Crystal  Case  Theory  P–H separation for the bond that undergoes scission in the reaction [Å]  P-H Mayer bond order (bond broken by the reaction)  W–P distance (bond formed in the reaction) [Å]  Mayer bond order of the W–P bond formed in the reaction  W–H distance (bond formed in the reaction) [Å]  Mayer bond order of the W–H bond formed in the reaction
reactant-complex minimum on the gas-phase potential energy surface for the oxidative addition W(CO)₅ + PH₃ → WH(PH₂)(CO)₅  singlet  ωB97X-D3(BJ)  1.41  0.94  2.46  0.80  3.38  0.00